Calculated properties

| Compound | Space group | Case | Functional | Result | experiment |
|---|---|---|---|---|---|
| NbTa$_{3}$C$_{4}$ | P$\bar{6}$m2 | neutral niobium vacancy defect (VNb), periodic cell with 32 atoms | r2SCAN | average outward relaxation of the first-neighbor shell around the defect 0.039 angstrom; greatest distance moved by any host atom 0.097 angstrom | - |
| NbSe2 | R-3m | sheet, 1 layer | optB88-vdW | theoretical VBM–CBM gap 0.0 eV | bulk NbSe2 (2H, P63/mmc): band gap 0 eV (a metal, no gap) |
| AlGa$_{2}$As$_{3}$ | Imm2 | (100) slab, 6.0 Å slab | HSE06@PBE | valence band maximum below the vacuum level 5.5 eV | - |
| Cd$_{2}$BaSb$_{2}$ | P$\bar{3}$m1 | neutral barium vacancy defect (VBa), periodic cell with 30 atoms | PBE | average outward relaxation of the first-neighbor shell around the defect -0.051 angstrom; greatest distance moved by any host atom 0.080 angstrom | - |